| crystal | symmetry | system | method | result |
|---|---|---|---|---|
| GaMoO₄ | I4₁md, No. 109 | - | Boltzmann equation in r2SCAN+U | κC/(κP + κC) at T = 300 K (r2SCAN+U phonon BTE) 4.19 %; r2SCAN+U average phonon linewidth-to-frequency ratio at 300 K 1.7 % |
| KLiC₂ | Pnma, No. 62 | - | r2SCAN+rVV10 | E_form 0.02 eV atom⁻¹ |
| SrAuAl4 | Cmcm | (010) surface | r²SCAN | specific surface energy 0.92 J/m^2 |
| KNi₂CoO₆ | Cmcm, No. 63 | temperature: 300 | r2SCAN+U | lattice thermal conductivity along the c axis at 300 K (BTE, r2SCAN+U) 2.01 W m⁻¹ K⁻¹ |